First-principles data

With r²SCAN, we obtain for an O–O defect pair (O_C–O_C) in 4H-SiC (ground-state structure at each charge state q) (remark: not checked against measurements) a relaxation volume (charge -1, Fermi level at the valence band top) of 3.1 Å³, a relaxation volume (charge -1, Fermi level at the conduction band bottom) of 2.8 Å³, a slope of the formation energy with tensile biaxial strain in the (001) plane (charge -1, Fermi level at the valence band top) of -15 meV/%, a slope of the formation energy with tensile strain under uniaxial stress along [100] (charge -1, Fermi level at the valence band top, minimum over orientations) of -12 meV/% and a slope of the formation energy with tensile strain under uniaxial stress along [100] (charge -1, Fermi level at the valence band top, maximum over orientations) of 0 meV/%.
With r2SCAN+rVV10//rev-vdW-DF2, we obtain for the reaction Mo(N(CH3)2)4* → Mo(N(CH3)2)3* + N(CH3)2* on Si-terminated tetragonal MoSi2(112) precovered with 6.1 Cl per nm² (surface cell area 1.65 nm²) (remark: the same calculation in rev-vdW-DF2 missed its lab check on clean surfaces' barriers; the surface itself rearranges; the layer rearranges into a higher form than its reference, and a lower one may exist; the search may have missed a lower arrangement of the layer; may include a further rebuilding of the surface; the clean surface's value is doubtful; it binds differently on the clean surface) an energy of the transition state less that on the clean surface, both relative to the gas of 1.25 eV.
Calculations on gaseous AlMe(SiCl3) (name: methyl(trichlorosilyl)aluminium) with ωB97M-V//ωB97X-D3(BJ) (remark: not checked against measurements) yield an adiabatic ionization energy of 6.54 eV.
Calculations on a Ga atom (neighbours O at 1.81, 1.82 and 1.92 Å; H at 1.65 Å; nearest metal In at 3.14 Å; 1.65 Å from the defect) at an O vacancy holding one H (charge +1; as H on metal; the missing O was bonded to 2 In and 1 Ga; nearest metals Ga at 1.7 Å, In at 2.0 Å, In at 2.4 Å, Ga at 3.3 Å and Zn at 3.8 Å) in amorphous InGaZnO4 of low density (4.75 g/cm³) with r²SCAN (remark: not checked against measurements; a learned potential made the glass; without the cell's charged background, about 0.2 eV higher per unit of positive charge; with the core hole its sign may differ) yield an initial-state Ga 1s binding-energy shift (relative to its element's mean in the defect-free film) of 0.68 eV and an initial-state Ga 1s binding-energy shift (relative to the same atom without the defect) of 0.86 eV.
With RPBE//r2SCAN+rVV10, we obtain for the reaction O-HfCl3* + MeNH2 → O-HfCl2(NHMe)* + HCl (co-reactant's ligand exchange; following O-H* + HfCl4 → O-HfCl3* + HCl; the grafted Hf is bonded to one O and one OH of the surface) on α-cristobalite SiO2(101) with 4.9 single silanols per nm² (1.63 nm² cell) (remark: r2SCAN+rVV10 missed its lab check on barriers; a lower path may exist; the saddle may be that of another motion) an activation barrier (from the adsorbed state) of 1.60 eV, a transition-state energy (relative to the separated reactants) of 0.90 eV, a reverse barrier (from the adsorbed products) of 0.03 eV and an overall barrier (largest rise from any state to a later one, desorption included) of 1.60 eV.
With ωB97X-D3(BJ), we obtain for the gas-phase formation of MoHCl4 and AlH2Cl from MoCl5 and AlH3 via ligand exchange a reaction entropy at 298 K and 1 bar of 27.3 J/(mol K) and a zero-point contribution to the reaction enthalpy of 6.4 kJ/mol.
Calculations on the electron-attachment-induced fragmentation of vapor-phase GeOF into GeO⁻ and neutral F with CCSD(T)//ωB97X-D3(BJ) (remark: not checked against measurements) yield a thermochemical threshold energy at 0 K of 2.28 eV.
Calculations on the dissociation of adsorbed MoF3 into adsorbed MoF2 and F on Mo/N-terminated β-Mo2N(001) with harmonic transition-state theory on optB88-vdW//rev-vdW-DF2 (remark: the same calculation in rev-vdW-DF2 missed its lab check on barriers) yield a log10 of the forward rate constant in s⁻¹ (200 °C) of 8.6, a log10 of the forward rate constant in s⁻¹ (300 °C) of 9.3, a log10 of the forward rate constant in s⁻¹ (400 °C) of 9.8 and a log10 of the backward rate constant in s⁻¹ (300 °C, per site at unit coverages) of 8.3.
With RPBE//rev-vdW-DF2, we obtain for the reaction Ir(CH2CHCH2)* + O* → Ir(CH2CCH2)* + OH* on Ir(111) (remark: this method puts whole depositions too far uphill) a reaction energy (each species adsorbed separately) of 1.02 eV.
With r²SCAN, we obtain for polar orthorhombic (space group No. 29) HfO2 co-substituted with Gd (3.12% of cation sites) and Sc (3.12% of cation sites) plus compensating O-site vacancies (1.56% of O sites) (0 GPa, one Hf30GdScO63 quasirandom supercell, spatially uniform +P to −P switching, tetragonal pathway) (remark: not checked against measurements) a switching barrier of 67.7 meV per formula unit, an energy of the reversed state relative to the start, with the dopants left in place of 11.6 meV per formula unit and a spontaneous polarization (half the charge switched along c) of 48.2 μC/cm².
Calculations on the reaction Co(iPr-amd)2(g) + 2/3 Si3H8(g) → CoSi2(s) + 2 CH3CCH(g) + 4 CH3CN(g) + C2H4(g) + 23/3 H2(g) (iPr-amd: N,N'-diisopropylacetamidinate) with rev-vdW-DF2 (remark: this method missed its lab check, putting depositions too far uphill) yield an electronic reaction energy of 8.48 eV, a reaction free energy with each gas at 1 bar (200 °C) of -2.23 eV, a reaction free energy with each gas at 1 bar (300 °C) of -4.08 eV and a reaction free energy with each gas at 1 bar (400 °C) of -5.95 eV.
Calculations on an Ir atom occupying a Hf lattice site (Ir_Hf) in m-HfO2 (μ_tot(q = -5) = 0 μB, μ_tot(q = -6) = 1 μB, q = -5 in a metastable atomic configuration) with DD-r2SCAN (remark: the same atoms are lower as another defect; an unsure charge correction; such values missed their lab check) yield a vertical photoionization energy (electron release from charge -6) of 2.01 eV.
With LAK on r2SCAN geometries, we obtain for an O atom (of a hydroxyl; neighbours In at 2.16 Å (which has 6 O), In at 2.17 Å (6 O), In at 2.38 Å (5 O); H at 1.003 Å; 1.0 Å from the defect) at interstitial H (charge +1; as a hydroxyl; nearest metals Zn at 2.4 Å, In at 2.7 Å, In at 2.9 Å, In at 2.9 Å and In at 2.9 Å) in amorphous In-Ga-Zn oxide (In:Ga:Zn = 5:1:3) (remark: such values missed their lab check; a learned potential made the glass; includes a lasting rearrangement of the glass) a quadrupole coupling C_Q of ¹⁷O of -4.61 MHz and a field-gradient asymmetry η of 0.68.
With LAK ΔSCF on r2SCAN geometries, we obtain for an O atom (of a hydroxyl; neighbours Ga at 1.94 Å (which has 5 O), In at 2.20 Å (6 O); H at 0.985 Å; 0.99 Å from the defect) at interstitial H (charge -1; as a hydroxyl; nearest metals Ga at 2.5 Å, Ga at 2.6 Å, In at 2.7 Å, In at 2.7 Å and In at 2.8 Å) in amorphous phase of In-Ga-Zn-O with 2:1:1 cation stoichiometry (remark: a learned potential made the glass; metals trap two of the electrons, and in HSE06 such forms are almost never as stable as charge +1; includes a lasting rearrangement of the glass; without the cell's charged background, about 0.2 eV higher per unit of positive charge) a core-level O 1s binding-energy shift (relative to its element's mean in the defect-free film) of 0.76 eV.
With r2SCAN ΔSCF on r2SCAN+rVV10 geometries, we obtain for an F atom (bonded to Mo; F-Mo 1.83 Å; one of 2 alike) of intact adsorbed MoF6 on bare Co(0001) (coverage 1.19 per nm²) (remark: not checked against measurements; at best metastable, as a reacted form is lower) an initial-state part of the F 1s shift (relative to F bonded to Mo in gaseous MoF6, after adding the adsorbate-free surface's work function) of -1.28 eV.
Calculations on the aqueous cleavage of the Zr-O bond of Zr(OH)3-OSi(OH)3 (a cluster model of a silicate of Zr) by HCl (3 further explicit waters, etchant at 1 mol/L, its parts already together, a path on which the metal first binds the new group) with PBE0-D3(BJ)/SMD//B3LYP-D4 (remark: this method missed its lab check; the vibrations don't confirm a saddle; the metal has fewer neighbors than in many solids, so may react far more easily than its film; the metal may hold too few waters; ωB97M-V's barriers on metals are below measured ones; forms with a further bridge, which can be much lower, were left out) yield a Gibbs energy barrier at 25 °C (largest rise from the reactants or any minimum reached first) of 60.2 kJ/mol and a log10 of the Eyring rate per bond in s⁻¹ (25 °C, 1 mol/L of preassociated etchant) of 2.2.
Calculations on Cr adatom on a free-standing 1H-NbS2 monolayer with a V_S2 column vacancy (top and bottom S of the same column missing) (at the relaxed adatom position) with rev-vdW-DF2 (remark: the same calculation in r2SCAN+rVV10 missed its lab check) yield a distance from the sheet's mid-plane of 2.03 Å.
With B2GP-PLYP-D3(BJ)//ωB97X-D3(BJ), we obtain for the removal of SH from gaseous PH2(SH) to leave PH2 (remark: not checked against measurements) a bond dissociation energy at 0 K of 2.71 eV.
With HSE06, we obtain for a Br atom occupying a N lattice site (Br_N) in alpha-Si3N4 (at the 6c position, 3 × Si at ⟨d⟩ = 1.73 Å, Δμ = 0 for every species exchanged, relative to its elemental phase) (remark: not checked against measurements) a formation energy with Fermi level in mid gap of 7.61 eV, a most stable charge with Fermi level in mid gap of 0.00 e, a formation energy with Fermi level at valence band top (charge +2) of 1.65 eV, a formation energy with Fermi level at valence band top (charge 0) of 7.61 eV, a formation energy with Fermi level at valence band top (charge -1) of 11.28 eV and a formation energy with Fermi level at valence band top (charge -2) of 15.10 eV.
With RPBE, we obtain for a Cl-on-Al substitution in Os₂Al₃ in #139 (2a sublattice of Al) (remark: not checked against measurements) a formation energy relative to that of Cl's most stable site (extreme Os-rich limit, where a native defect costs no energy) of 1.42 eV, a formation energy relative to that of Cl's most stable site (extreme Al-rich limit, where a native defect costs no energy) of 2.50 eV and a formation energy relative to that of Cl's most stable site (chemical potentials midway between their two extremes) of 1.42 eV.
With harmonic transition-state theory on r2SCAN+rVV10//rev-vdW-DF2, we obtain for the surface reaction SiHOCH3* → CH3O* + SiH* on the Si termination of HfSi(210) indexed with b < c < a (remark: the same calculation in rev-vdW-DF2 missed its lab check on barriers) a log10 of the forward rate constant in s⁻¹ (200 °C) of 8.6, a log10 of the forward rate constant in s⁻¹ (300 °C) of 9.5, a log10 of the forward rate constant in s⁻¹ (400 °C) of 10.0 and a log10 of the backward rate constant in s⁻¹ (300 °C, per site at unit coverages) of 10.1.
Calculations on sodium interstitial in amorphous Si3N4 (EF = Eg/2 above the VBM) with DD-PBE0 on r2SCAN geometries (remark: not checked against measurements; a learned potential made the glass; the guest binds to a flaw of the glass in some cells) yield a most stable charge state of 1 e.
With PBEsol, we obtain for a Mo atom occupying an Al lattice site (Mo_Al) in AlN (+1 charge state with 2 unpaired e⁻) a distance from Mo to N (the 3 nearest N) of 1.96 Å, a stretching force constant between Mo and N (the 3 nearest N) of 14.0 eV/Å², a distance from Mo to N (the 4th nearest N) of 2.06 Å and a stretching force constant between Mo and N (the 4th nearest N) of 8.3 eV/Å².
With dielectric-dependent range-separated hybrid r2SCAN, we obtain for a freestanding β-phase ZrNCl monolayer with one Cl atom replaced by N (remark: such values missed their lab check) a transition level above valence band (+2/+1) of 0.69 eV, a transition level below conduction band (+2/+1) of 3.19 eV, a transition level relative to the vacuum level (+2/+1) of -7.28 eV, a transition level above valence band (+1/0) of 1.96 eV, a transition level below conduction band (+1/0) of 1.92 eV and a transition level relative to the vacuum level (+1/0) of -6.01 eV.